PBE+D3(BJ) run on orthorhombic As4 Sr3 [Fdd2], (010) slab, 8.9 Å thin film (remark: doubtful: it includes the strain energy of another functional's geometry) finished: surface energy = 0.72 J/m2
r²SCAN+D3(BJ) run on monoclinic B1 Na3 S3 [C2/c] finished: mean electron mass = 1.66 m_e
DFT (PBE) run on rhombohedral Al1 Cu1 [R-3m], (10-10) slab, 6.4 Å thin film finished: density of states within about 0.2 eV of the Fermi level = 0.315 states/eV per atom
HSE06@PBE run on rock-salt NaF [Fm-3m], (001) slab, 11.3 Å thin film finished: electron affinity = 0.81 eV
DFT (PBE) run on monoclinic C1 Si2 [C2/m], (010) slab, 8.1 Å thin film finished: surface energy = 1.37 J/m2
DFT (PBE) run on trigonal Ge1 Si1 Sn2 [P3m1], neutral Li in an interstitial position (Li_i), supercell size: 36 atoms finished: largest shift of a host atom = 0.102 Å
DFT (PBE) run on orthorhombic Ge2 Pd1 Pt1 [Pmn21], (100) slab, 9.1 Å thin film finished: surface energy = 1.17 J/m2
DFT (PBE) run on orthorhombic La1 Sn8 Sr1 [Amm2] finished: density of states within about 0.4 eV of the Fermi level = 0.497 states/eV per atom, energy of mixing from SrSn4 and LaSn4 in the Cmcm structure = -0.780 meV/atom
DFT (PBEsol) run on BiSb3Te6, P substituting for Te (site 3 of 6) in a sheet, 1 in 18 (remark: doubtful) finished: work function = 4.52 eV
WC run on GaSe, neutral Se-on-Ga antisite in a sheet, 36-atom cell (remark: doubtful) finished: work function = 4.94 eV
DFT (PBE) run on rhombohedral Bi2 Fe1 O6 Sc1 [R3], neutral Bi vacancy defect (VBi) (site 1 of 2), supercell size: 30 atoms finished: mean outward shift of the defect site's first shell of neighbours = 0.203 Å, largest shift of a host atom = 0.288 Å
PET-MAD-S 1.6 (machine-learned potential) run on orthorhombic Au1 Cu1 Sn2 [Imm2] finished: bulk modulus = 82 GPa